{"formula": "amorphous In-Ga-Zn oxide (In:Ga:Zn = 1:2:1)", "case": "Ga atom (bonded to 4 O; 3.06 Å from the defect) at an O vacancy holding two H (charge 0; as two H on metals; the missing O was bonded to 1 In, 1 Ga and 1 Zn; nearest metals Zn at 1.8 Å, Ga at 2.1 Å, In at 2.6 Å, Ga at 3.1 Å and Ga at 3.2 Å)", "xc": "r2SCAN", "remark": "such values missed their lab check; a learned potential made the glass; the sign means little, as η is near 1", "nuclear quadrupole coupling constant C_Q of ⁷¹Ga [MHz]": 18.8, "asymmetry parameter of the nuclear quadrupole interaction": 0.96}
{"formula": "amorphous multicomponent oxide with In, Ga and Zn cations in a mole ratio of 1:4:1", "case": "Ga atom (bonded to 5 O at 1.86 to 2.12 Å), sample 7, generated by quenching, no defect introduced", "xc": "r2SCAN", "remark": "such values missed their lab check; a learned potential made the glass; the sign means little, as η is near 1", "nuclear quadrupole coupling constant C_Q of ⁷¹Ga [MHz]": -18.1, "asymmetry parameter of the nuclear quadrupole interaction": 0.98}
{"formula": "amorphous In-Ga-Zn oxide (In:Ga:Zn = 3:1:2)", "case": "Ga atom (bonded to 4 O; 2.88 Å from the defect) at an O vacancy with one H 2.8 Å away (charge -1; as H on metal; the missing O was bonded to 2 In, 1 Ga and 1 Zn; the metals nearest to the vacant site are In at 1.5 Å, In at 2.1 Å, Zn at 2.2 Å, Ga at 2.2 Å and Ga at 3.4 Å)", "xc": "r2SCAN", "remark": "such values missed their lab check; a learned potential made the glass; metals trap two of the electrons, and in HSE06 such forms are almost never as stable as charge +1", "nuclear quadrupole coupling constant C_Q of ⁷¹Ga [MHz]": 33.3, "asymmetry parameter of the nuclear quadrupole interaction": 0.09}
{"formula": "amorphous In-Ga oxide (In:Ga = 1:5)", "case": "Ga atom (bonded to 5 O at 1.88 to 2.08 Å), defect-free, quenched sample 7", "xc": "HSE06 on r²SCAN geometries", "remark": "such values missed their lab check; a learned potential made the glass", "nuclear quadrupole coupling constant C_Q of ⁷¹Ga [MHz]": -9.1}
{"formula": "non-crystalline In-Ga oxide of metal composition In:Ga = 2:1", "case": "Ga atom (bonded to 5 O at 1.84 to 2.05 Å), sample 4, generated by quenching, no defect introduced", "xc": "r2SCAN", "remark": "such values missed their lab check; a learned potential made the glass", "nuclear quadrupole coupling constant C_Q of ⁷¹Ga [MHz]": 15.0, "asymmetry parameter of the nuclear quadrupole interaction": 0.06}
{"formula": "amorphous Ga-Zn oxide (Ga:Zn = 2:1)", "case": "Ga atom (bonded to 4 O; 3.15 Å from the defect) at an O vacancy holding one H (charge +1; as H on metal; the missing O was bonded to 2 Ga and 1 Zn; nearest metals Ga at 1.6 Å, Zn at 2.4 Å, Ga at 2.4 Å, Ga at 3.1 Å and Ga at 3.1 Å)", "xc": "r2SCAN", "remark": "such values missed their lab check; a learned potential made the glass", "nuclear quadrupole coupling constant C_Q of ⁷¹Ga [MHz]": 15.9, "asymmetry parameter of the nuclear quadrupole interaction": 0.67}
{"formula": "non-crystalline In-Ga oxide of metal composition In:Ga = 1:1", "case": "Ga atom (bonded to 5 O; 3.74 Å from the defect) at an O vacancy (charge +2; the missing O was bonded to 3 Ga; nearest metals Ga at 2.0 Å, Ga at 2.2 Å, Ga at 2.3 Å, Ga at 3.2 Å and In at 3.5 Å)", "xc": "r2SCAN", "remark": "such values missed their lab check; a learned potential made the glass; the sign means little, as η is near 1", "nuclear quadrupole coupling constant C_Q of ⁷¹Ga [MHz]": 20.9, "asymmetry parameter of the nuclear quadrupole interaction": 0.97}
{"formula": "non-crystalline Ga-Zn oxide of metal composition Ga:Zn = 5:1", "case": "Ga atom (bonded to 4 O; 3.69 Å from the defect) at an O vacancy (charge +2; the missing O was bonded to 3 Ga; nearest metals Ga at 1.8 Å, Ga at 2.0 Å, Ga at 2.4 Å, Ga at 3.2 Å and Ga at 3.2 Å)", "xc": "LAK on r²SCAN geometries", "remark": "such values missed their lab check; a learned potential made the glass", "nuclear quadrupole coupling constant C_Q of ⁷¹Ga [MHz]": 18.4}
{"formula": "amorphous multicomponent oxide with In, Ga and Zn cations in a mole ratio of 2:3:1", "case": "Ga atom (bonded to 5 O; 3.59 Å from the defect) at an O vacancy (charge 0; the missing O was bonded to 1 In, 2 Ga and 1 Zn; nearest metals In at 1.6 Å, Ga at 1.7 Å, Ga at 2.3 Å, Zn at 2.8 Å and Ga at 3.4 Å)", "xc": "HSE06 on r²SCAN geometries", "remark": "such values missed their lab check; a learned potential made the glass", "nuclear quadrupole coupling constant C_Q of ⁷¹Ga [MHz]": 12.8}
{"formula": "amorphous InGaZnO4 quenched at 3 K/ps", "case": "Ga atom (bonded to 4 O; 3.61 Å from the defect) at interstitial H (charge -1; as H on metal; nearest metals Ga at 1.8 Å, In at 1.9 Å, Ga at 2.6 Å, In at 2.8 Å and Zn at 3.5 Å)", "xc": "HSE06 on r²SCAN geometries", "remark": "such values missed their lab check; a learned potential made the glass; usually not the lowest form at this charge; includes a lasting rearrangement of the glass", "nuclear quadrupole coupling constant C_Q of ⁷¹Ga [MHz]": -20.3}
{"formula": "amorphous multicomponent oxide with In, Ga and Zn cations in a mole ratio of 1:3:6", "case": "Ga atom (bonded to 4 O at 1.85 to 1.91 Å), sample 6, generated by quenching, no defect introduced", "xc": "HSE06 on r²SCAN geometries", "remark": "such values missed their lab check; a learned potential made the glass", "nuclear quadrupole coupling constant C_Q of ⁷¹Ga [MHz]": 28.6}
{"formula": "amorphous Ga2O3 (a-Ga2O3)", "case": "Ga atom (bonded to 5 O; 3.98 Å from the defect) at an O vacancy holding one H (charge +1; as H on metal; the missing O was bonded to 3 Ga; nearest metals Ga at 1.8 Å, Ga at 2.2 Å, Ga at 2.3 Å, Ga at 3.1 Å and Ga at 3.6 Å)", "xc": "HSE06 on r²SCAN geometries", "remark": "such values missed their lab check; a learned potential made the glass; the sign means little, as η is near 1", "nuclear quadrupole coupling constant C_Q of ⁷¹Ga [MHz]": 12.8}